DFT results

| Formula | System | Method | Remark | Result |
|---|---|---|---|---|
| reaction Ru(cyclo[CH2CHCHCHCHCH])* → Ru* + cyclo[CH2CHCHCHCHCH]* on Ru(0001) precovered with 9.8 O per nm² | 1.02 nm² cell | harmonic transition-state theory on optB88-vdW//rev-vdW-DF2 | the same calculation in rev-vdW-DF2 missed its lab check on clean surfaces' barriers; the layer rearranges into a higher form than its reference, and a lower one may exist; an adsorbed state may be short-lived; the barrier may be too high, as the path starts above the reactants' lowest state; DFT didn't follow the whole path | common logarithm of the rate constant of the back reaction in s⁻¹ per site, at 300 °C and unit coverages -3.7 |
| reaction B2* → 2 B* on Si-terminated MnP-type RhSi(011) (axes b < a < c) | - | r2SCAN+rVV10//rev-vdW-DF2 | the same calculation in rev-vdW-DF2 missed its lab check; the saddle has no imaginary mode on a rigid slab | activation energy (Ea) relative to the adsorbed reactant state 1.29 eV |
| diamond cubic silicon | tungsten interstitial, charge +1, spin 1/2, about C3v symmetry, nucleus: Si with 4 Si at 2.36 to 2.47 Å and 1 W at 2.73 Å, 2.73 Å from the atom with the most spin, mean of 3 alike | DD-PBE0 on HSE06 geometries | sensitive to the k-mesh | integrated spin magnetization in the atom's Voronoi volume 0.063 electrons |
| V_O–2F complex near the interface of a-HfO2 on a-InGaZn4O7 | 6.7 Å into the amorphous InGaZn4O7 from interface 1 | r²SCAN | one site in one model; a lower structure may be missing; a nearby site is lower; a lower state of another sort isn't counted; not checked against measurements | BE (positive if bound) vs. 2 separate interstitial F 6.1 Å into a-InGaZn4O7, EF set at the a-InGaZn4O7 VBM 1.20 eV; E_bind (>0 if bound) with respect to 2 separate F_i at 6.1 Å inside a-InGaZn4O7, EF at the a-InGaZn4O7 mid-gap 1.20 eV; binding energy, positive = bound, referenced to 2 separate F interstitial atoms 6.1 Å into the amorphous InGaZn4O7, at EF = EC(a-InGaZn4O7) 1.20 eV |
| gas-phase dissociative ionization e⁻ + WCl5(PMe3) → WCl5⁺ + PMe3 + 2 e⁻ | - | r2SCAN-D4//ωB97X-D3(BJ) | not checked against measurements | thermochemical onset at 0 K 9.85 eV |
| Dy-doped antipolar orthorhombic Pbca ZrO2 with 6.25% Dy on the cation sites and 1.56% charge-compensating O vacancies on the O sites | stress-free, one quasi-random Zr30Dy2O63 cell | PBEsol | not checked against measurements | pseudocubic short-axis length 5.040 Å; middle pseudocubic lattice parameter 5.101 Å; longest pseudocubic axis 5.260 Å |
| freestanding GaN thin film with (0001) orientation and 6 cation layers derived from the wurtzite structure (P63mc) | bare | r2SCAN+rVV10 | not checked against measurements; unsure, as the film's gap is nearly or fully closed in r2SCAN+rVV10 | vacuum level step across the film (positive-polarization side minus negative-polarization side) -2.36 eV |
| amorphous indium gallium zinc oxide with an atomic ratio of In:Ga:Zn = 1:2:1 | O atom (bonded to 1 In and 2 Ga; to 2 In and 1 Ga without the defect; 1.48 Å from the defect) at an O vacancy (charge +2; the missing O was bonded to 1 In and 2 Ga; nearest metals Ga at 2.0 Å, In at 2.4 Å, Ga at 2.6 Å, Zn at 2.6 Å and In at 3.2 Å) | r²SCAN | such values missed their lab check; a learned potential made the glass; includes a lasting rearrangement of the glass | oxygen-17 quadrupolar coupling C_Q 5.39 MHz; EFG asymmetry parameter η 0.35 |
| bare W(110) | reaction Ru(tmm)(CO)3 → Ru(tmm)(CO)2* + CO* (Ru(tmm)(CO)3 = tricarbonyl(trimethylenemethane)ruthenium) at a full inhibitor layer of butanal (bound by butanal → C4H7O* + ½ H2; 4.0 per nm²), less one molecule per cell,, 1.48 nm² cell | rev-vdW-DF2//r2SCAN+rVV10 | not checked against measurements; the inhibitors move aside, over an unknown barrier | reaction energy with the products still adsorbed, referenced to the separated reactants -2.21 eV |
| wurtzite zinc(II) oxide | selenium dopant on an oxygen site, charge +1, spin 1/2, about C1 symmetry, nucleus: Zn with 3 O at 1.93 to 1.95 Å and 1 Se at 2.39 Å, 2.39 Å from the atom with the most spin | PBEsol on HSE06 geometries | - | ⁶⁷Zn quadrupolar coupling constant CQ 26.6 MHz; integrated spin magnetization in the atom's Voronoi volume 0.027 electrons |
| S impurity at the Σ9 (114)[1-10] symmetric tilt grain boundary in face-centered cubic Ir | one solute atom per 1.25 nm² | PBEsol | only its sign in r2SCAN was checked against measurements; the parted cell's thin grains changed as it relaxed | Rice-Wang ΔW_sep per solute, most favorable free-surface site on either side of the fracture (< 0 embrittling) -3.32 eV |
| adsorbed IrCl(CO)3 on the Si-terminated (011) facet of IrSi (axes chosen so that b < a < c) | - | rev-vdW-DF2 | this method missed its lab check on binding energies; some starts fell apart, so it may be short-lived | adsorption free energy in the harmonic approximation at 200 °C and 10 Pa -1.55 eV; adsorption free energy in the harmonic approximation at 300 °C and 10 Pa -1.27 eV; adsorption free energy in the harmonic approximation at 400 °C and 10 Pa -0.99 eV |